DFT results

SevenNet-l3i5 (machine-learned potential) run on Cs2CuPbF6 (No. 225) finished: ΔEf = -2.3 eV per atom
DFT-PBEsol run on Al3InNP3 (No. 8) finished: frequency of the highest optical mode at Γ in the computed cell = 675.6 cm^-1, energy of mixing ΔE_mix (reference states: In4NP3 and Al4NP3, both in space group Cm) = -26.82 meV atom⁻¹